Relaxed structures from a DFT study of the aqueous cleavage of the Si-Ge bond of SiH-Ge at a corner of a ten-atom cage cut from silicon and capped with H, as on a (111) face, with Si elsewhere (a cluster model of SiGe) by water; 3 further explicit waters

They can include metastable forms and fragments. Learned potentials proposed many of the starting structures.

The reactants' complex (1 Ge, 24 H, 4 O and 9 Si atoms, singlet), relaxed in B3LYP-D4 in a continuum of water:
38
pbc="F F F"
Si 3.98 0.004 1.064
Si 2.147 -1.455 0.922
Si 0.443 -0.67 2.335
Si -0.223 1.479 1.674
Si 1.619 2.928 1.788
Si 3.335 2.156 0.383
Si 2.579 2.069 -1.84
Si 0.751 0.607 -2.007
Si 1.413 -1.531 -1.307
Ge -1.005 1.41 -0.589
O -2.859 -2.032 -2.368
O -4.907 -0.63 -1.159
O -3.818 -1.167 1.318
O -2.27 -3.089 0.094
H 5.088 -0.489 0.198
H 4.484 0.049 2.466
H 2.561 -2.822 1.356
H 0.946 -0.637 3.737
H -0.718 -1.601 2.292
H -1.31 1.969 2.571
H 2.123 3.006 3.188
H 1.209 4.299 1.375
H 4.504 3.08 0.473
H 2.18 3.432 -2.289
H 3.687 1.606 -2.722
H 0.276 0.55 -3.421
H 2.524 -2.024 -2.17
H 0.28 -2.488 -1.437
H -2.246 0.503 -0.703
H -1.417 2.832 -1.036
H -2.146 -1.434 -2.639
H -2.751 -2.409 0.628
H -4.19 -1.069 -1.682
H -4.855 0.307 -1.401
H -3.281 -0.409 1.595
H -4.245 -0.88 0.473
H -2.544 -2.437 -1.521
H -1.341 -3.011 0.36

The products' complex (1 Ge, 24 H, 4 O and 9 Si atoms, singlet), relaxed in B3LYP-D4 in a continuum of water:
38
pbc="F F F"
Si -1.324 -3.424 -0.734
Si -2.785 -1.592 -0.62
Si -2.694 -0.387 -2.635
Si -0.521 0.345 -3.134
Si 0.941 -1.49 -3.133
Si 0.864 -2.658 -1.097
Si 1.589 -1.273 0.669
Si -0.157 -0.718 2.153
Si -2.259 -0.214 1.219
Ge 0.177 2 -1.554
O -0.123 3.155 2.238
O 2.519 3.072 1.424
O 0.28 0.552 3.146
O 2.893 1.042 3.227
H -1.732 -4.325 -1.847
H -1.389 -4.204 0.534
H -4.181 -2.09 -0.444
H -3.617 0.78 -2.555
H -3.174 -1.267 -3.738
H -0.519 0.965 -4.492
H 0.562 -2.413 -4.24
H 2.334 -1.026 -3.388
H 1.783 -3.829 -1.191
H 2.242 -0.058 0.116
H 2.622 -2.016 1.446
H -0.374 -1.953 2.968
H -3.283 -0.443 2.278
H -2.345 1.218 0.826
H -0.711 3.258 -1.651
H 1.646 2.414 -1.784
H -0.704 3.098 1.464
H -0.092 2.234 2.588
H 2.541 2.719 0.521
H 1.558 3.174 1.631
H 0.061 1.445 -0.127
H 1.261 0.699 3.282
H 2.873 1.794 2.581
H 3.239 1.418 4.051

An intermediate (1 Ge, 24 H, 4 O and 9 Si atoms, singlet), relaxed in B3LYP-D4 in a continuum of water:
38
pbc="F F F"
Si 0.377 1.906 -0.999
Si -1.805 1.501 -0.247
Si -3.13 0.833 -2.067
Si -2.276 -1.187 -2.887
Si -0.17 -0.668 -3.77
Si 1.23 -0.035 -1.995
Si 1.457 -1.747 -0.398
Si -0.158 -1.777 1.291
Si -1.789 -0.109 1.468
Ge -1.864 -2.581 -0.947
O 0.912 -1.399 2.668
O 3.87 1.051 0.956
O 2.172 0.755 2.898
O 0.457 2.706 3.012
H 1.247 2.349 0.122
H 0.358 3.008 -2.005
H -2.353 2.766 0.333
H -4.535 0.663 -1.59
H -3.154 1.928 -3.081
H -3.159 -1.666 -4
H 0.432 -1.855 -4.447
H -0.2 0.43 -4.782
H 2.6 0.258 -2.519
H 1.486 -3.065 -1.092
H 2.828 -1.583 0.19
H -0.608 -3.121 1.742
H -1.598 0.662 2.744
H -3.149 -0.709 1.583
H -3.35 -2.961 -0.544
H -1.45 -3.94 -1.65
H 2.82 0.877 2.125
H 0.545 -1.605 3.543
H 3.941 0.21 0.473
H 4.765 1.219 1.294
H 1.642 -0.146 2.782
H 1.511 1.527 2.919
H -0.435 2.316 3.029
H 0.532 3.191 3.849

An intermediate (1 Ge, 24 H, 4 O and 9 Si atoms, singlet), relaxed in B3LYP-D4 in a continuum of water:
38
pbc="F F F"
Si -2.468 2.762 -0.552
Si -1.028 1.446 -1.852
Si -1.84 -0.749 -2.053
Si -2.438 -1.824 -0.053
Si -3.755 -0.342 1.197
Si -2.722 1.738 1.542
Si -0.656 1.679 2.664
Si 1.292 1.231 1.4
Si 1.114 1.64 -0.918
Ge -0.498 -2.493 1.249
O 4.957 0.306 -1.042
O 1.895 -2.625 -1.524
O 1.847 -0.333 1.693
O 3.521 -1.494 0.113
H -3.801 2.882 -1.209
H -1.91 4.137 -0.411
H -0.943 2.03 -3.226
H -3.007 -0.663 -2.983
H -0.798 -1.545 -2.771
H -3.378 -2.91 -0.493
H -5.067 -0.048 0.546
H -4.073 -0.937 2.529
H -3.622 2.582 2.385
H -0.706 0.724 3.807
H -0.462 3.041 3.245
H 2.379 2.107 1.919
H 1.557 3.048 -1.145
H 2.081 0.758 -1.633
H -0.021 -3.601 0.19
H -1.28 -3.517 2.182
H 5.74 -0.047 -1.496
H 4.443 0.753 -1.735
H 1.457 -1.983 -2.106
H 1.176 -2.983 -0.962
H 1.115 -1.038 1.671
H 2.913 -1.004 0.773
H 4.093 -0.795 -0.367
H 2.894 -1.933 -0.574
